Calculated properties

## RuNbTa2Zr2 [C2/m]
DFT (r2SCAN) results
density of states within about 0.2 eV of the Fermi level: 0.769 states/eV per atom

## Ir4MnNb5 [P4/mmm]
HISS results
density of states within about 0.2 eV of the Fermi level: 0.445 states/eV per atom

## Pt4Ti3 [I4/mmm]
DFT-PBEsol results
density of states within about 0.2 eV of the Fermi level: 0.781 states/eV per atom
shear modulus (Hill average): 62.35 GPa
Young's modulus (Hill average): 169.1 GPa
elastic constant C11: 226.1 GPa
elastic constant C12: 195.8 GPa
elastic constant C13: 151.3 GPa

## ordered Pd2AgMg0.5Zn0.5 [P4/mmm]
r²SCAN+SOC results
density of states within about 0.2 eV of the Fermi level: 0.254 states/eV per atom

## ordered SnS1.5Te0.5 [P3m1], -3% uniaxial strain along [1-100]
PBEsol+D3(BJ) results
density of states within about 0.2 eV of the Fermi level: 0.288 states/eV per atom

## PtMn3Fe2 [P-3m1], -1.2% biaxial strain in the (0001) plane
DFT (LDA) results
density of states within about 0.2 eV of the Fermi level: 1.020 states/eV per atom
spin polarisation near the Fermi level: 61.90 %
largest spin moment on one atom: 2.458 μB

## IrRbCsCl4Br2 [I-4m2], +2.4% biaxial strain in the (001) plane
DFT (r2SCAN) results
density of states within about 0.2 eV of the Fermi level: 0.586 states/eV per atom
spin polarisation near the Fermi level: -95.24 %
largest spin moment on one atom: 0.561 μB
energy relative to the unstrained cell: 1.527 meV/atom
mean in-plane stress, positive in tension: 0.380 GPa

## Zr3Se2Te4 [P-3m1]
vdW-DF3-opt1 results
density of states within about 0.2 eV of the Fermi level: 0.313 states/eV per atom